r2SCAN predicts that Ba₂IrZnO₆ (Fm3̄m) has a volume of 13.3 Å³ per atom.